1. (-111) facet of monoclinic HfO2 bearing 2.3 terminal and 2.3 bridging hydroxyl (OH) groups per square nanometer, tetrakis(dimethylamido)hafnium adsorbed on a full inhibitor layer of (dimethylamino)trimethylsilane (bound by SiMe3(NMe2) + H* → SiC3H9* + C2H7N; 3.1 per nm²), less one molecule per cell,, 1.31 nm² cell: transition-state theory on optB88-vdW//r2SCAN+rVV10 (remark: not checked against measurements; the reference layer relaxed to a lower form; with estimated vibrations) common logarithm of k_des in s⁻¹ for the molecularly adsorbed species leaving intact at 150 °C 9.1, common logarithm of k_des in s⁻¹ for the molecularly adsorbed species leaving intact at 250 °C 11.0, common logarithm of k_des in s⁻¹ for the molecularly adsorbed species leaving intact at 350 °C 12.3
2. (111)-oriented TiN terminated by a full monolayer of NH instead of the next plane of nitrogen, tricarbonyl(trimethylenemethane)ruthenium adsorbed, 0.93 nm² cell: transition-state theory on r2SCAN+rVV10 (remark: not checked against measurements) common logarithm of k_des in s⁻¹ for the molecularly adsorbed species leaving intact at 150 °C 12.1
3. a-SiO2 (4.1 OH/nm²), tricarbonyl(trimethylenemethane)ruthenium adsorbed on a full inhibitor layer of phenol (bound by phenol + OH* → C6H5O* + H2O; 4.1 per nm²), 1.45 nm² cell: transition-state theory on r2SCAN+rVV10 (remark: not checked against measurements; one patch of a glass that a learned potential made; the slab has a lower form; with estimated vibrations) common logarithm of k_des in s⁻¹ for the molecularly adsorbed species leaving intact at 150 °C 12.3
4. Cu (111), bare, bis(cyclopentadienyl)dimethylhafnium adsorbed on a full inhibitor layer of 3-hexyne (bound by hexyne → C6H9* + ½ H2; 2.7 per nm²), 1.48 nm² cell: transition-state theory on optB88-vdW//r2SCAN+rVV10 (remark: not checked against measurements; with estimated vibrations) common logarithm of k_des in s⁻¹ for the molecularly adsorbed species leaving intact at 150 °C 10.3, common logarithm of k_des in s⁻¹ for the molecularly adsorbed species leaving intact at 250 °C 11.7, common logarithm of k_des in s⁻¹ for the molecularly adsorbed species leaving intact at 350 °C 12.7
5. W (110), bare, W(CO)6 adsorbed on a full inhibitor layer of butanethiol (bound by BuSH → C4H9S* + ½ H2; 6.1 per nm²), 1.48 nm² cell: transition-state theory on optB88-vdW//r2SCAN+rVV10 (remark: not checked against measurements; with estimated vibrations) common logarithm of k_des in s⁻¹ for the molecularly adsorbed species leaving intact at 150 °C 12.6
6. Cu2O(100) with 5.6 bridging OH per nm² (a model of copper's native oxide), carrying the product of O-H* + Ru(EtCp)(dmpd) → O-Ru(EtCp)* + Hdmpd, H2 adsorbed, 1.43 nm² cell: transition-state theory on rev-vdW-DF2//r2SCAN+rVV10 (remark: not checked against measurements; the precursor's own reaction is doubtful) common logarithm of k_des in s⁻¹ for the molecularly adsorbed species leaving intact at 350 °C 13.1, common logarithm of k_des in s⁻¹ for the molecularly adsorbed species leaving intact at 450 °C 13.1
7. native oxide of Co metal (wurtzite CoO(0001) model, 5.7 bridging OH groups per nm²), H2 adsorbed on a full inhibitor layer of bis(dimethylamino)dimethylsilane (bound by SiMe2(NMe2)2 + H* → SiC4H12N* + C2H7N; 2.8 per nm²), 1.40 nm² cell: transition-state theory on optB88-vdW//r2SCAN+rVV10 (remark: r2SCAN+rVV10 missed its lab check on layers' densities and losses; this method nearly closes the oxide's gap) common logarithm of k_des in s⁻¹ for the molecularly adsorbed species leaving intact at 150 °C 11.7, common logarithm of k_des in s⁻¹ for the molecularly adsorbed species leaving intact at 250 °C 11.7, common logarithm of k_des in s⁻¹ for the molecularly adsorbed species leaving intact at 350 °C 11.6, common logarithm of k_des in s⁻¹ for the molecularly adsorbed species leaving intact at 450 °C 11.6
8. bare Ru(0001), bis(diethylamino)silane adsorbed on a full inhibitor layer of butanethiol (bound by BuSH → C4H9S* + ½ H2; 5.7 per nm²), 1.57 nm² cell: transition-state theory on optB88-vdW//r2SCAN+rVV10 (remark: not checked against measurements; with estimated vibrations) common logarithm of k_des in s⁻¹ for the molecularly adsorbed species leaving intact at 150 °C 10.5, common logarithm of k_des in s⁻¹ for the molecularly adsorbed species leaving intact at 250 °C 12.2